First-principles data

| crystal | symmetry | system | theory | result |
|---|---|---|---|---|
| 5H-CaAlSi | P-6m2 | Sn substituting for Si (site 3 of 3), 1 in 20 | GGA-PBEsol | ΔE_sub 0.2 eV |
| NaLaSe2 | R-3m | point defect V_La⁰, supercell of 52 atoms | vdW-DF-C09 | net spin magnetisation per cell 3 Bohr magnetons; largest on-site spin moment 0.354 Bohr magnetons |
| Pt2Si (diplatinum silicide) | P31m | point defect Fe_Si (9-fold site), substituted fraction x = 1/9 | HSE | ΔE_sub 2.0 eV |
| MgHgBeS3 | P3m1 | (11-20) surface plane, thickness t = 7.7 Å | HSE06@PBE | EA 3.5 eV |
| PdW15 | R-3m | far configuration | LDA | DOS near EF (about ±0.4 eV) 0.596 states/eV per atom |
| Pb6SSe3Te2 | P4mm | point defect Te_Se⁰ (site 1 of 3), supercell of 24 atoms | HSE | calculated largest Eg near the Fermi energy 0.783 eV; calculated HOMO-LUMO energy gap ΔEHL 0.783 eV |
| AlSnS2 | R-3m | point defect V_S⁰, supercell of 28 atoms | r²SCAN | average outward displacement of the defect's nearest neighbors 0.269 angstrom; displacement d_max of the most displaced host atom 0.269 angstrom |
| C11b Ti2Pd | - | vanadium substituting for Ti, substituted fraction x = 1/18 | GGA-PBEsol | DOS near EF (about ±0.4 eV) 0.820 states/eV per atom |